Computed values

Formula & Space group & Case & Method & Remark & Substitution energy [eV] \\
\hline
Ti$_4$CuGaN$_2$ & P$\bar{6}$m2, no. 187 & Mn substituting for Cu, 1 in every 4 substituted & GAM & - & -0.29 \\
TiMoAl$_4$ & I$\bar{4}$m2, no. 119 & Mn substituting for Mo, 1 in every 4 substituted & GGA-PBEsol & - & -0.05 \\
Cu$_3$VS$_3$Te & R3m, no. 160 & Bi substituting for Te, 1 in every 4 substituted & PET-MAD-S 1.6 (machine-learned potential) & - & 1.53 \\
TaMo3CN3 & P3m1 & Si substituting for C, 1 in 4 & GGA-PBEsol & - & 2.88 \\
HfAs & R3m, no. 160 & Ta substituting for Hf (site 2 of 2), 1 in every 14 substituted & r2SCAN meta-GGA & - & 1.69 \\
Fr$_2$AgTlI$_6$ & Fm$\bar{3}$m, no. 225 & Mg substituting for Tl, 1 in every 4 substituted & r2SCAN meta-GGA & doubtful & -1.59 \\
LaIrAl$_2$ & R3m, no. 160 & Ni substituting for Al (site 2 of 2), 1 in every 16 substituted & HSE06 hybrid DFT & - & 0.55 \\
Cu2ZnGeTe4 & I-42m & Si substituting for Ge, 1 in 4 & PET-MAD-S 1.6 (machine-learned potential) & - & 0.02 \\
Ge$_2$N$_2$O & Cm, no. 8 & Ir substituting for Ge, 1 in every 12 substituted & BLYP & doubtful: it includes the strain energy of another functional's geometry & 3.47 \\
KCd$_2$F$_5$ & Immm, no. 71 & S substituting for F (3-fold site), 1 in every 20 substituted & r2SCAN meta-GGA & - & 5.07 \\
NbW$_3$S$_6$Te$_2$ & P3m1, no. 156 & Cl substituting for S (site 2 of 6), 1 in every 18 substituted & MACE-MPA-0 (machine-learned potential) & doubtful: it includes the strain energy of another functional's geometry & 0.75 \\
ZrNbW4 & F-43m & Fe substituting for W, 1 in 16 & MACE-MPA-0 (machine-learned potential) & - & 0.16 \\